PET-OMat-S (machine-learned potential) gives InAl3PAs3 (space group Pm) (-2.4% uniaxial strain along [001], other dimensions held) an E(ε) − E(0) of 5.124 meV per atom and an applied uniaxial stress (σ > 0 for tension) of -2.879 GPa.
DFT-PBEsol predicts that Ge2Sb2Se2Te3 (space group #8) (under biaxial strain of -1.2% in the (001) plane) has an E(ε) − E(0) of 2.991 meV per atom and a mean in-plane stress σ∥ (positive = tensile) of -1.368 GPa.
DFT-PBE predicts that InB2N3 (space group #8) ([100]–[010] shear strain: +1.5%) has an E(ε) − E(0) of 1.075 meV per atom and a shear stress τ of 2.083 GPa.
DFT-PBEsol predicts that Bi2O3 (space group Fdd2) (+1% biaxial strain in the (010) plane) has an E(ε) − E(0) of 0.865 meV per atom and a mean in-plane stress σ∥ (positive = tensile) of 0.941 GPa.
DFT-PBEsol gives CdZnS2 (space group #156) (biaxially strained by +2.4% in the (0001) plane, cell otherwise fixed) an E(ε) − E(0) of 11.00 meV per atom and a mean in-plane stress σ∥ (positive = tensile) of 3.123 GPa.
PET-OMAD-S (machine-learned potential) gives CaAgZn (space group C2/m) (+1.5% biaxial strain in the (001) plane, other dimensions held) an E(ε) − E(0) of 3.579 meV per atom and a mean in-plane stress σ∥ (positive = tensile) of 1.751 GPa.
DFT-PBE predicts that SiO2 (silica) (space group #179) (+0.75% uniaxial deformation along [0001]) has an E(ε) − E(0) of 0.280 meV per atom and an applied uniaxial stress (σ > 0 for tension) of 0.657 GPa.
DFT-PBEsol gives tetragonal platinum(II) sulfide (under biaxial strain of +1.5% in the (001) plane) an E(ε) − E(0) of 4.064 meV per atom and a mean in-plane stress σ∥ (positive = tensile) of 2.356 GPa.
SevenNet-0 (machine-learned potential) predicts that YRe2SiC (space group Cmcm) (+1.5% uniaxial strain along [001], other dimensions held) has an E(ε) − E(0) of 2.970 meV per atom and an applied uniaxial stress (σ > 0 for tension) of 3.945 GPa.
PBE+D3 gives MgZnO2 (space group #156) (under biaxial strain of +1% in the (10-10) plane) an E(ε) − E(0) of 1.331 meV per atom and a mean in-plane stress σ∥ (positive = tensile) of 1.666 GPa.
SevenNet-l3i5 (machine-learned potential) predicts that Cu6AlGe (space group #25) (under biaxial strain of +1% in the (100) plane) has an E(ε) − E(0) of 1.227 meV per atom and a mean in-plane stress σ∥ (positive = tensile) of 1.541 GPa.
SevenNet-l3i5 (machine-learned potential) predicts that NiW (space group P4/mmm) (+3.6% shear strain between [100] and [001]) has an E(ε) − E(0) of 8.049 meV per atom and a shear stress τ of 5.400 GPa.
GFN1-xTB (tight binding) predicts that 2H-WSSe (space group #186) ([1-100]–[11-20] shear strain: +4.5%) has an E(ε) − E(0) of 9.322 meV per atom and a shear stress τ of 3.737 GPa.
DFT-PBEsol predicts that Pb2SSe (space group #166) (under biaxial strain of +4.5% in the (0001) plane) has an E(ε) − E(0) of 24.50 meV per atom and a mean in-plane stress σ∥ (positive = tensile) of 3.136 GPa.
DFT-PBE predicts that Pb3S2Se (space group P-3m1) (+0.75% uniaxial strain along [0001]) has an E(ε) − E(0) of 0.224 meV per atom and an applied uniaxial stress (σ > 0 for tension) of 0.386 GPa.
DFT-PBE gives Ta2Nb3N5 (space group #8) (under biaxial strain of +1% in the (001) plane) an E(ε) − E(0) of 4.558 meV per atom and a mean in-plane stress σ∥ (positive = tensile) of 6.716 GPa.
PET-MAD-S 1.6 (machine-learned potential) gives a freestanding sheet of TaS2 (tantalum disulfide) (in-plane εxx = εyy = +1.5%) an E(ε) − E(0) of 5.630 meV per atom and a mean in-plane 2D stress (positive = tensile) of 1.849 N/m.
PET-MAD-S 1.6 (machine-learned potential) gives In3AuSn (space group #8) (biaxially strained by +2.4% in the (001) plane, cell otherwise fixed) an E(ε) − E(0) of 8.584 meV per atom and a mean in-plane stress σ∥ (positive = tensile) of 2.176 GPa.
MACE-MPA-0 (machine-learned potential) gives Mn3AuZn2 (space group #65) (+1.6% strain along the [001] axis, no transverse cell relaxation) an E(ε) − E(0) of 1.599 meV per atom and an applied uniaxial stress (σ > 0 for tension) of 2.138 GPa.
GFN1-xTB (tight binding) predicts that rock-salt lead selenide (space group #225) (-0.8% uniaxial deformation along [110]) has an E(ε) − E(0) of 0.329 meV per atom and an applied uniaxial stress (σ > 0 for tension) of -0.524 GPa.
PBE+D3(BJ) gives Ga4SeS3 (space group #156) (biaxially strained by +1.5% in the (0001) plane, cell otherwise fixed) (remark: doubtful) an E(ε) − E(0) of 3.532 meV per atom.
SevenNet-0 (machine-learned potential) gives Fe4PtNi3 (space group #12) (under biaxial strain of +1% in the (001) plane) an E(ε) − E(0) of 1.289 meV per atom and a mean in-plane stress σ∥ (positive = tensile) of 1.775 GPa.
CHGNet 0.3.0 (machine-learned potential) gives TaNbS2F4 (space group #123) (-3% uniaxial deformation along [100]) an E(ε) − E(0) of 14.82 meV per atom and an applied uniaxial stress (σ > 0 for tension) of -7.772 GPa.
PET-OMat-S (machine-learned potential) predicts that Ir2NiCuAl4 (space group Cmmm) (+2.4% uniaxial strain along [010], other dimensions held) has an E(ε) − E(0) of 4.535 meV per atom and an applied uniaxial stress (σ > 0 for tension) of 4.430 GPa.
DFT-PBE predicts that Ba3BPO7 (space group #186) (-1.5% uniaxial deformation along [0001]) has an E(ε) − E(0) of 1.178 meV per atom and an applied uniaxial stress (σ > 0 for tension) of -1.546 GPa.
CHGNet 0.3.0+D3(BJ) (machine-learned potential) gives WMoSe4 (space group #12) (-1.5% uniaxial deformation along [010]) an E(ε) − E(0) of 1.617 meV per atom and an applied uniaxial stress (σ > 0 for tension) of -1.762 GPa.
DFT-PBEsol gives Fe2Ni (space group #164) (biaxially strained by +1.5% in the (10-10) plane, cell otherwise fixed) (remark: doubtful) an E(ε) − E(0) of 6.141 meV per atom.
EAM (force field) gives TiW4 (space group #69) (under biaxial strain of +0.8% in the (001) plane) an E(ε) − E(0) of 3.069 meV per atom and a mean in-plane stress σ∥ (positive = tensile) of 3.737 GPa.
DFT (LDA) predicts that PbTiO3 (PTO) (space group #99) (under biaxial strain of +2.4% in the (100) plane) has an E(ε) − E(0) of 7.591 meV per atom and a mean in-plane stress σ∥ (positive = tensile) of 4.219 GPa.
PET-OMAD-S (machine-learned potential) gives Cd4S3Se (space group #8) (under biaxial strain of -4.5% in the (001) plane) an E(ε) − E(0) of 23.38 meV per atom and a mean in-plane stress σ∥ (positive = tensile) of -3.316 GPa.
PET-OMAD-S+D3(BJ) (machine-learned potential) gives OsGe (space group #198) (under biaxial strain of +0.8% in the (111) plane) an E(ε) − E(0) of 2.039 meV per atom and a mean in-plane stress σ∥ (positive = tensile) of 2.944 GPa.
hybrid DFT (HSE06) predicts that SrCaPbTiO6 (space group #82) (under biaxial strain of -2.25% in the (001) plane) (remark: doubtful: it includes the strain energy of another functional's geometry) has an E(ε) − E(0) of 12.54 meV per atom.